Computed values

When Y2NiSn2 (C2/m) is calculated with r²SCAN, the ⟨q_Bader⟩(Y) is 1.58 e, the ⟨q_Bader⟩(Ni) is -0.89 e and the ⟨q_Bader⟩(Sn) is -1.14 e.
When Li4NiPdO6 (C2) is calculated with r²SCAN+U, the density-of-states mass of conduction electrons is 3.0 m_e, the N_c at 300 K is 1.3e+20 cm⁻³, the spacing of the two lowest CBs is 0.19 eV, the effective mass of holes is 3.9 m_e, the valence band DOS mass is 3.9 m_e and the hole effective density of states (Nv) at 300 K is 1.9e+20 cm⁻³.
When C18H13Cl2NO3 (P-1) is calculated with r²SCAN+rVV10, the volume is 10.3 Å^3/atom.
When LaAgGa2Al4 (P4/mmm) is calculated with r²SCAN, the calculated energy band gap is 0.00 eV.
When TiRh2Pd (P4/mmm) is calculated with r²SCAN, the bare intraband plasma frequency ħω_p is 5.43 eV, the minimum unscreened plasma energy over polarizations is 5.17 eV, the ħω of the lowest plasmon is 9.47 eV, the solar energy absorption of an opaque layer is 35 %, the luminous transmittance T_lum for a 10 nm thin film is 8 % and the hyperbolic bandwidth is 0.00 eV.
When Li2MgPd3O8 (R-3m) is calculated with r²SCAN, the formation energy is -1.30 eV/atom.
We ran r²SCAN on Sc6CoGa2 (P-62m) and found that its elastic modulus c11 is 120 GPa, its elastic modulus c12 is 64.1 GPa, its elastic modulus c13 is 51.0 GPa, its elastic modulus c33 is 118 GPa and its elastic modulus c44 is 54.3 GPa.
We ran r²SCAN on Ba2CuAu3As4 (P-4m2) and found that its plasma frequency ω_p is 3.90 eV, its RMS Fermi velocity is 5.57 ×10⁵ m/s, its ρ_0λ product is 19.9 ×10⁻¹⁶ Ω m², its plasma frequency along the direction where it is lowest is 1.98 eV, its maximum plasma energy ħω_p is 4.57 eV and its resistivity–mean free path product along the best axis is 14.9 ×10⁻¹⁶ Ω m².
When Mg6AgSn5 (Cmmm) is calculated with r²SCAN, the occupation n_4d per Ag atom is 9.9, the centroid of the occupied Ag 4d PDOS (E_F = 0) is -5.33 eV, the occupation n_5s per Sn atom is 1.8, the centroid of the occupied Sn 5s PDOS (E_F = 0) is -7.25 eV, the occupation n_5p per Sn atom is 3.5 and the centroid of the occupied Sn 5p PDOS (E_F = 0) is -2.99 eV.
We ran r²SCAN on Zr5Ge2Si2 (Cmce) and found that its mean imaginary part of the interband dielectric function from 800 to 2500 nm is 30.
When Rb2YPuS4 (P2/m) is calculated with r²SCAN+rVV10, the nearest-neighbour Y–S distance is 2.76 Å, the nearest-neighbour Pu–S distance is 2.81 Å and the nearest-neighbour Rb–S distance is 3.29 Å.
When Pd3CuAl4 (P4/mmm) is calculated with r²SCAN, the spectral position of the reflectivity minimum is 570 nm and the minimum reflectance of the dip is 42 %.
When Sr3Ni4As4 (Immm) is calculated with r²SCAN (remark: metallic, and in good metals electrons carry most of the heat), the K/G is 1.93, the compressional wave velocity is 4.66 km/s, the transverse elastic wave velocity v_t is 2.58 km/s, the average sound speed v_avg is 2.87 km/s, the Debye temperature (Θ_D) is 318 K and the amorphous limit of the lattice thermal conductivity is 0.76 W/(m·K).
When Mg6Cu2Al (Immm) is calculated with r²SCAN, the reflectivity at 450 nm is 83 %, the reflectivity at 550 nm is 85 %, the reflectivity at 633 nm is 84 % and the reflectivity at 650 nm is 84 %.
When pseudobrookite CoTi2O5 is calculated with r²SCAN+U, the valence-band separation E_v1 − E_v2 within the VBM spin channel is 0.00 eV.
When Rh4Ir2Pt3 (C2/m) is calculated with r²SCAN, the interband part of Im ε(ω) at a photon energy of 3 eV is 15 and the interband part of Im ε(ω) at a photon energy of 5 eV is 4.0.
We ran r²SCAN on Bi2Pd(SeO3)4 (P2_1/c) and found that its formation energy is -0.96 eV/atom.
We ran r²SCAN shifted to the HSE06 gap on Cs3NaAg2H6 (P-3m1) and found that its n(E ⊥ c) at 589 nm is 1.89 and its RI at 589 nm (along c) is 1.85.
When Y2Ir3Ge5 (Ibam) is calculated with r²SCAN, the bare intraband plasma frequency ħω_p is 2.56 eV, the ħω of the lowest plasmon is 18.75 eV, the solar energy absorption of an opaque layer is 52 %, the luminous transmittance T_lum for a 10 nm thin film is 31 %, the hyperbolic bandwidth is 0.00 eV and the mean imaginary part of the interband dielectric function from 800 to 2500 nm is 26.
When Cr2ZrSbO8 (Cmmm) is calculated with r²SCAN+U, the bare intraband plasma frequency ħω_p is 1.30 eV, the minimum unscreened plasma energy over polarizations is 1.00 eV, the ħω of the lowest plasmon is 0.82 eV, the spectral width of the transmission window above the plasmon is 3.17 eV, the solar energy absorption of an opaque layer is 85 % and the luminous transmittance T_lum for a 10 nm thin film is 94 %.
We ran r²SCAN+U+rVV10 on Cs3CoCl7 (P2_1/c) and found that its elastic modulus c44 is 12.0 GPa, its elastic modulus c55 is 10.0 GPa, its elastic modulus c66 is 9.2 GPa, its elastic modulus c15 is 0.0 GPa, its elastic modulus c25 is -0.2 GPa and its elastic modulus c35 is 0.1 GPa.
When Cs2BaOsO6 (Fm-3m) is calculated with r²SCAN, the hull distance is 0.0 meV/atom, the energy of cohesion is 4.68 eV/atom, the D_calc is 6.26 g cm⁻³ and the formation energy per atom including spin-orbit coupling is -1.822 eV/atom.
We ran r²SCAN on YNiPt (P-62m) and found that its formation energy is -0.81 eV/atom.
When Rb4Al2S5 (Pna2_1) is calculated with r²SCAN+rVV10 shifted to the HSE06 gap, the photon energy at which the direct absorption coefficient reaches 1 μm⁻¹ is 4.62 eV, the calculated absorption edge offset above E_g is 0.36 eV, the photon energy at which the direct absorption coefficient reaches 10 μm⁻¹ is 5.14 eV, the linear absorption coefficient (direct transitions, 589 nm) is 0.00 per μm and the photovoltaic efficiency limit of a 0.5 μm film from direct optical transitions is 0.0 %.